Simulation summary

Ba1 H1 N1 Sr1 (R3m) was studied in r2SCAN meta-GGA, where its effective mass of electrons in the (001) plane equals 1.1 m_0 and its electron mass parallel to the c-axis equals 2.3 m_0.

Within r2SCAN meta-GGA, Ca2Rh2Tl3 (C2/m) is found to have a Rh–Tl nearest-neighbor distance of 2.71 Å and a Ca–Rh nearest-neighbor distance of 2.97 Å.